crystal	case	method	remark	C_Q(⁷¹Ga) [MHz]
low-density a-InGaZnO4 model with ρ = 5.53 g·cm⁻³	Ga atom (bonded to 5 O at 1.85 to 2.05 Å), pristine structure from quench run 1	r2SCAN with semicore states	such values missed their lab check; a learned potential made the glass	-20.3